Computed values

gaseous SiH3(SH) (name: (sulfanyl)silane) was studied in ωB97M-V//ωB97X-D3(BJ) (remark: not checked against measurements; the ion is at best metastable), where its adiabatic electron affinity equals -0.55 eV and its anion vertical detachment energy equals 1.12 eV.

Within optB88-vdW//r²SCAN+rVV10, the reaction Mo(CO)5* + H2 → Mo(CO)5(H2) (which leaves the surface) on hydroxylated monoclinic ZrO2(-111), with 4.5 bridging OH per nm², carrying the product of Mo(CO)6 → Mo(CO)5* + CO (1.33 nm² cell) (remark: not checked against measurements) is found to have an activation energy E<sub>a</sub> referenced to the adsorbed state of 0.99 eV, a transition-state energy relative to the separated reactants of 0.79 eV, a ΔE<sub>r</sub> for forming the adsorbed products from the non-interacting reactants of 0.49 eV, an E(separated products) − E(separated reactants) of 1.20 eV and a product desorption energy of 0.72 eV.

the gas-phase reaction SeO<sub>2</sub>Cl⁻ → SeOCl + O⁻ was studied in ωB97M-V//ωB97X-D3(BJ) (remark: not checked against measurements), where its dissociation energy (T = 0 K) equals 5.34 eV.

Within a collision-limit estimate on PBE0-D3(BJ), the gas-phase reaction Ni(PF3)4 → Ni(PF3)3 + PF3 (remark: not checked against measurements) is found to have a log10(k∞,max/s⁻¹) at 200 °C of 4.6, a log10(k∞,max/s⁻¹) at 300 °C of 7.6 and a log10(k∞,max/s⁻¹) at 400 °C of 9.6.

the reaction CHClI<sub>2</sub>(g) + e⁻ → CClI<sub>2</sub>⁺(g) + H(g) + 2e⁻ was studied in ωB97M-V//ωB97X-D3(BJ), where its thermodynamic energy threshold E<sub>thr</sub> at 0 K equals 11.54 eV.

Migration of the Hf<sub>Ga</sub>–V<sub>Ga</sub> pair in wurtzite GaN (path: the lowest for long-range travel within one plane, charge -2) was studied in DFT (r2SCAN) (remark: a rival form or path lies close; not checked against measurements), where its activation energy for migration under hydrostatic strain, volume change -1.5% equals 2.533 eV, its activation energy for migration under hydrostatic strain, volume change +1.5% equals 2.504 eV, its activation energy for migration under -2% biaxial strain in the (001) plane equals 2.325 eV, its activation energy for migration under +2% biaxial strain in the (001) plane equals 2.699 eV, its minimum hopping barrier among orientations at ε = -1% under uniaxial stress σ ∥ [100] equals 2.375 eV and its minimum hopping barrier among orientations at ε = +1% under uniaxial stress σ ∥ [100] equals 2.504 eV.

Within ωB97M-V/SMD//B3LYP-D4 with 12 explicit outer waters, [Cu(HO<sub>2</sub>)(OH)(H<sub>2</sub>O)<sub>3</sub>] in aqueous solution (square pyramidal, doublet, ligand bound by 1 O, protonated at O; ligand, in any protonation state: peroxide) is found to have an intrinsic atomic orbital charge summed over the explicit outer waters of -0.05 e.

Within RPBE//rev-vdW-DF2, c-[C(CHCH)CCHCHCH]* + O* → c-[C(CCH)CCHCHCH]* + OH* on Rh(211) (remark: not checked against measurements) is found to have a surface reaction energy ΔE, each adsorbate in its own cell of -0.30 eV.

Within r²SCAN+rVV10, a shorted capacitor of polar (Pca21) Hf0.5Zr0.5O2 (111) between Ru(0001) electrodes (6 cation planes thick, ordered alloy, hcp Ru strained to fit the film, abrupt single-domain model, polarization counted from cubic fluorite, with 1/4 O added for each outermost cation at its top interface, polarized away from the top interface, planes counted from the interface that the polarization points away from) (remark: not checked against measurements) is found to have an out-of-plane polar displacement of cations relative to anions in cation layer 1 of 0.18 Å, an out-of-plane polar displacement of cations relative to anions in cation layer 2 of 0.18 Å, an out-of-plane polar displacement of cations relative to anions in cation layer 3 of 0.18 Å, an out-of-plane polar displacement of cations relative to anions in cation layer 4 of 0.18 Å, an out-of-plane polar displacement of cations relative to anions in cation layer 5 of 0.18 Å and an out-of-plane polar displacement of cations relative to anions in cation layer 6 of 0.23 Å.

Within ωB97X-D3(BJ), gaseous ReF6⁺ (singlet, cation of: rhenium hexafluoride) is found to have a net Hirshfeld charge on the Re atom of 1.19 e and a Hirshfeld partial charge on each fluorine atom of -0.03 e.

Within B2GP-PLYP-D3(BJ)//ωB97X-D3(BJ), the gas-phase dissociation C6H5Cl → C6H4Cl (SMILES Clc1[c]cccc1) + H (parent molecule: chlorobenzene) (remark: not checked against measurements) is found to have a bond dissociation energy D_0 of 4.86 eV.

Pb adatom on free-standing 1H-WS<sub>2</sub> monolayer with a WS_3 vacancy cut from the upper face, one W removed with three of its S neighbours was studied in r²SCAN+rVV10 (remark: not checked against measurements; leaving the opening costs more), where its crossing barrier from the upper face to the lower face, with the landed adatom as initial state equals 1.71 eV and its ΔE‡ for upward passage through the sheet, relative to the landing site on the lower face equals 1.89 eV.